Computed values

the study of a defect (r2SCAN, against HSE06's band edges) run on Ag₂ZnIn₂S₅ (Cm), P interstitial (Pᵢ) finished: mid-gap defect formation energy in the most favourable chemical-potential limit = 2.08 eV, midgap interstitial formation energy E_form relative to the elemental phase = 2.03 eV
the study of a defect (r2SCAN, against HSE06's band edges) run on orthorhombic AgInS₂, C interstitial (Cᵢ) finished: mid-gap defect formation energy in the most favourable chemical-potential limit = 3.76 eV, midgap interstitial formation energy E_form relative to the elemental phase = 3.76 eV
the study of a defect (r2SCAN, against HSE06's band edges) run on LaBiO3 (R3c), Ca on Bi's site finished: mid-gap defect formation energy in the most favourable chemical-potential limit = -0.59 eV
the study of a defect (r2SCAN, against HSE06's band edges) run on ZB InP, H interstitial (Hᵢ) finished: mid-gap defect formation energy in the most favourable chemical-potential limit = 1.74 eV
the study of a defect (r2SCAN+rVV10, against HSE06's band edges) run on ordered GeSe₀.₂₅S₀.₇₅ (P1̄), As replacing S (As_S) finished: mid-gap defect formation energy in the most favourable chemical-potential limit = 0.52 eV
the study of a defect (r2SCAN, against HSE06's band edges, with one trapped carrier's self-interaction removed) run on Pb3TiO5 (P21), In on Ti's site finished: mid-gap defect formation energy in the most favourable chemical-potential limit = 0.43 eV
the study of a defect (r2SCAN+rVV10, against HSE06's band edges) run on 3R-MoSe₂, H interstitial (Hᵢ) finished: mid-gap defect formation energy in the most favourable chemical-potential limit = 1.66 eV
the study of a defect (r2SCAN+rVV10, against HSE06's band edges) run on ordered Mg₀.₂Hg₀.₈Se (I4̄m2), Cu interstitial (Cuᵢ) finished: mid-gap defect formation energy in the most favourable chemical-potential limit = 0.11 eV, midgap interstitial formation energy E_form relative to the elemental phase = 0.11 eV
the study of a defect (r2SCAN+rVV10, against HSE06's band edges) run on W₂NCl₉ (P2₁/c), S interstitial (Sᵢ) finished: mid-gap defect formation energy in the most favourable chemical-potential limit = 1.26 eV, midgap interstitial formation energy E_form relative to the elemental phase = 0.98 eV
the study of a defect (r2SCAN+rVV10, against HSE06's band edges) run on AgGaTeSe (I2₁2₁2₁), Cu interstitial (Cuᵢ) finished: mid-gap defect formation energy in the most favourable chemical-potential limit = 1.13 eV, midgap interstitial formation energy E_form relative to the elemental phase = 0.96 eV
the study of a defect (r2SCAN+rVV10, against HSE06's band edges) run on SrBi₂O₄ (C2/m), Sn replacing Bi (Sn_Bi) finished: mid-gap defect formation energy in the most favourable chemical-potential limit = 1.52 eV
the study of a defect (r2SCAN, against HSE06's band edges) run on tetragonal SiS2 (I-42d), Pd on Si's site finished: mid-gap defect formation energy in the most favourable chemical-potential limit = 2.05 eV